Crystal; System; Method; Remark; Result
cyclo[C(CH2CH3)(SiCl3)CHCHCHCH] adsorbed on Ni-terminated δ-Ni2Si(100) (axes b < a < c); -; rev-vdW-DF2; -; "change in zero-point energy upon adsorption 0 eV; Bader charge on the adsorbate (net) -0.24 e; adsorption-induced work function shift Δφ for a surface area of 1.57 nm² per adsorbate -0.07 eV; upper end of the adsorbate's harmonic vibrational spectrum 3085 cm⁻¹"
Ru(tmm)(CO)3 adsorbed on Ru(10-11); tmm: trimethylenemethane; rev-vdW-DF2; -; "change in zero-point energy upon adsorption -0.12 eV; Bader charge on the adsorbate (net) -1.28 e; adsorption-induced work function shift Δφ for a surface area of 1.59 nm² per adsorbate -0.32 eV; upper end of the adsorbate's harmonic vibrational spectrum 3117 cm⁻¹"
SiCl3N(C(CH3)(NCH(CH3)2))(CH(CH3)2) on a CoSi2(110) surface with Co and Si atoms in its terminating layer; -; rev-vdW-DF2; a lower, chelated state may have been missed; "change in zero-point energy upon adsorption -0.03 eV; Bader charge on the adsorbate (net) -0.07 e; adsorption-induced work function shift Δφ for a surface area of 1.62 nm² per adsorbate -0.37 eV; upper end of the adsorbate's harmonic vibrational spectrum 3061 cm⁻¹"
CH3C(CH3)NH on Si-terminated TaSi2(10-12); -; rev-vdW-DF2; -; "change in zero-point energy upon adsorption 0.05 eV; Bader charge on the adsorbate (net) -1.29 e; adsorption-induced work function shift Δφ for a surface area of 1.53 nm² per adsorbate -0.45 eV; upper end of the adsorbate's harmonic vibrational spectrum 3306 cm⁻¹"
AlH2(CH3O) on Al-terminated Al3Ta(110); -; rev-vdW-DF2; -; "change in zero-point energy upon adsorption 0.05 eV; Bader charge on the adsorbate (net) -0.78 e; adsorption-induced work function shift Δφ for a surface area of 1.4 nm² per adsorbate -0.09 eV; upper end of the adsorbate's harmonic vibrational spectrum 3020 cm⁻¹"
RuI3 on Al-terminated RuAl(100); -; rev-vdW-DF2; some starts fell apart, so it may be short-lived; "change in zero-point energy upon adsorption 0.01 eV; Bader charge on the adsorbate (net) -3.03 e; adsorption-induced work function shift Δφ for a surface area of 1.07 nm² per adsorbate 1.68 eV; upper end of the adsorbate's harmonic vibrational spectrum 160 cm⁻¹"
MoBr3 adsorbed on tetragonal MoSi2(110) with mixed Mo/Si termination; -; rev-vdW-DF2; -; "change in zero-point energy upon adsorption 0.03 eV; Bader charge on the adsorbate (net) -0.99 e; adsorption-induced work function shift Δφ for a surface area of 1.25 nm² per adsorbate 0.44 eV; upper end of the adsorbate's harmonic vibrational spectrum 275 cm⁻¹"
CH3Br adsorbed on Si-terminated TiSi(210) (axes b < c < a); -; rev-vdW-DF2; -; "change in zero-point energy upon adsorption 0.02 eV; Bader charge on the adsorbate (net) -0.04 e; adsorption-induced work function shift Δφ for a surface area of 0.97 nm² per adsorbate -0.66 eV; upper end of the adsorbate's harmonic vibrational spectrum 3102 cm⁻¹"